Calculated properties

DFT (PBEsol) predicts that 4H-germanium(0001) (20.0 Å slab, dangling bonds saturated with H) (remark: doubtful: it includes the strain energy of another functional's geometry) has a surface energy referenced to the bulk and molecular H₂ of 0.268 J/m2. PBE+D3(BJ) predicts that SnGe₃(001) in C2/m (7.2 Å slab, dangling bonds saturated with H) (remark: doubtful: it includes the strain energy of another functional's geometry) has a surface energy referenced to the bulk and molecular H₂ of 0.786 J/m2. DFT (PBE) gives Si₂GeSn(11-20) in P3m1 (4.1 Å slab, dangling bonds saturated with H) (remark: doubtful: it includes the strain energy of another functional's geometry) a surface energy referenced to the bulk and molecular H₂ of 0.118 J/m2. DFT-LDA gives the (110) surface of 3C-SiC in F-43m (4.6 Å film, hydrogen-capped) a surface energy referenced to the bulk and molecular H₂ of -0.176 J/m2. DFT (r2SCAN) gives the (100) surface of SiGe in Iba2 (10.2 Å film, hydrogen-capped) (remark: doubtful: it includes the strain energy of another functional's geometry) a surface energy referenced to the bulk and molecular H₂ of 0.145 J/m2. MACE-MPA-0 (machine-learned potential) predicts that SnSi₅(11-20) in P3m1 (6.0 Å slab, dangling bonds saturated with H) has a surface energy referenced to the bulk and molecular H₂ of 0.046 J/m2. DFT-LDA gives SnSi₃(100) in Pmma (8.0 Å slab, dangling bonds saturated with H) a surface energy referenced to the bulk and molecular H₂ of -0.041 J/m2. PET-OMat-S (machine-learned potential) predicts that GeSi₃(11-20) in P3m1 (3.9 Å slab, dangling bonds saturated with H) has a surface energy referenced to the bulk and molecular H₂ of 0.119 J/m2. DFT-LDA predicts that SnGe(10-10) in P6₃mc (11.1 Å slab, dangling bonds saturated with H) has a surface energy referenced to the bulk and molecular H₂ of 0.334 J/m2. SevenNet-0 (machine-learned potential) predicts that the (110) facet of Si (silicon) (9.6 Å slab, dangling bonds saturated with H) has a surface energy referenced to the bulk and molecular H₂ of -0.038 J/m2. PET-OMAD-S (machine-learned potential) gives the (100) surface of SnSi2Ge3 in I-4m2 (4.0 Å film, hydrogen-capped) a surface energy referenced to the bulk and molecular H₂ of 0.260 J/m2. PET-OMAD-S (machine-learned potential) predicts that the (010) surface of SnGe5 in Imm2 (12.4 Å film, hydrogen-capped) has a surface energy referenced to the bulk and molecular H₂ of 0.327 J/m2. DFT (PBEsol) predicts that zinc-blende tin carbide(110) (3.6 Å slab, dangling bonds saturated with H) has a surface energy referenced to the bulk and molecular H₂ of -0.236 J/m2. rSCAN predicts that hexagonal diamond tin(0001) (3.8 Å slab, dangling bonds saturated with H) (remark: doubtful: it includes the strain energy of another functional's geometry) has a surface energy referenced to the bulk and molecular H₂ of 0.335 J/m2. PET-MAD-S 1.6 (machine-learned potential) predicts that SnSiGe₂(100) in C2/m (20.5 Å slab, dangling bonds saturated with H) has a surface energy referenced to the bulk and molecular H₂ of 0.327 J/m2. PBE+D3(BJ)+SOC gives SiSn(001) in Pmma (12.2 Å slab, dangling bonds saturated with H) (remark: doubtful: it includes the strain energy of another functional's geometry) a surface energy referenced to the bulk and molecular H₂ of 1.028 J/m2.